DFT results

crystal; space group; theory; result
monoclinic AcCoN3; C2/m; r2SCAN meta-GGA; "electron mass parallel to the b-axis 1.3 m_0; electron effective mass at 4° from c* 1.4 m_0; me* (4° from [100]) 3.0 m_0"
tetragonal Cs3NaO8; I-42m; r2SCAN meta-GGA; "me* in the ab plane 16 m_0; c-axis electron effective mass 14 m_0"
CmHAt2; P63/mmc; r2SCAN+rVV10; "me* in the ab plane 42 m_0; c-axis electron effective mass 46 m_0"
monoclinic SSe2; P2_1; r2SCAN+rVV10; "c-axis electron effective mass 0.35 m_0; electron mass parallel to the b-axis 0.89 m_0; a-axis electron effective mass 1.3 m_0"
orthorhombic HO3Rb2; Fmmm; r2SCAN meta-GGA; "c-axis electron effective mass 4.5 m_0; electron mass parallel to the b-axis 6.0 m_0; a-axis electron effective mass 11 m_0"
KSc5Se8; C2/m; r2SCAN+rVV10; "electron mass parallel to the b-axis 0.60 m_0; me* (5° from [100]) 1.3 m_0; electron effective mass at 5° from c* 2.9 m_0"
Sr2NpVO6; P21/c; r2SCAN meta-GGA; "electron effective mass at 2° from c* 2.8 m_0; electron mass parallel to the b-axis 10 m_0; me* (2° from [100]) 18 m_0"
LiSrSeCl; R-3m; r2SCAN+rVV10; "me* in the ab plane 0.49 m_0; c-axis electron effective mass 0.93 m_0"
monoclinic C14H12CuN4O4; P2_1/c; r2SCAN+rVV10; effective mass of electrons at an angle of 4° to [10−1] 43 m_0
NaGdHgF6; P3; r2SCAN meta-GGA; "me* in the ab plane 0.73 m_0; c-axis electron effective mass 0.59 m_0"
orthorhombic AlLi2Na3O8Si2; Cmce; r2SCAN meta-GGA; "c-axis electron effective mass 0.49 m_0; a-axis electron effective mass 0.51 m_0; electron mass parallel to the b-axis 0.51 m_0"
monoclinic O3PdTe; P2_1/m; r2SCAN+rVV10; "effective mass of electrons at an angle of 3° to [101] 0.36 m_0; me* (24° from [100]) 0.76 m_0; electron mass parallel to the b-axis 2.2 m_0"
monoclinic Ir2S5Sn; P2/m; r2SCAN+rVV10; "a-axis electron effective mass 0.71 m_0; electron mass parallel to the b-axis 1.4 m_0"
rhombohedral B2MgMn2O6; R3; r2SCAN+U; "me* in the ab plane 0.53 m_0; c-axis electron effective mass 0.46 m_0"
orthorhombic BrI2Na3; Immm; r2SCAN+rVV10; "electron mass parallel to the b-axis 0.30 m_0; c-axis electron effective mass 0.30 m_0; a-axis electron effective mass 0.31 m_0"
monoclinic CrCsP2S3Se4; C2; r2SCAN+rVV10; "electron mass parallel to the b-axis 2.0 m_0; me* (11° from a*) 5.7 m_0; me* (11° from [001]) 6.2 m_0"
orthorhombic Cl3IPdRb2; Amm2; r2SCAN+rVV10; "c-axis electron effective mass 0.48 m_0; electron mass parallel to the b-axis 0.77 m_0; a-axis electron effective mass 8.4 m_0"
triclinic BiCu2KS3; P-1; r2SCAN meta-GGA; "electron effective mass at 12° from c* 0.78 m_0; me* (12° from [100]) 2.8 m_0; me* at 3° from b 19 m_0"
orthorhombic Co3Cs2S4; Ibam; r2SCAN meta-GGA; "a-axis electron effective mass 1.0 m_0; electron mass parallel to the b-axis 5.1 m_0"
hexagonal silver chromium diselenide; P6_3/mmc; r2SCAN meta-GGA; "me* in the ab plane 0.54 m_0; c-axis electron effective mass 1.7 m_0"
tetragonal BaS4Sr3; P4/mmm; r2SCAN+rVV10; "me* in the ab plane 0.35 m_0; c-axis electron effective mass 1.1 m_0"
triclinic C24H20O10S2; P-1; r2SCAN+rVV10; "effective electron mass at 8° to the b* axis 4.1 m_0; effective mass of electrons at an angle of 10° to [10−1] 9.9 m_0"
triclinic AcF8H2Hg; P-1; r2SCAN meta-GGA; "effective mass of electrons at an angle of 8° to [110] 8.8 m_0; effective mass of electrons at an angle of 12° to [1−10] 43 m_0"
rhombohedral Cl8K2Mn3; R-3m; r2SCAN+U+rVV10; "me* in the ab plane 1.9 m_0; c-axis electron effective mass 37 m_0"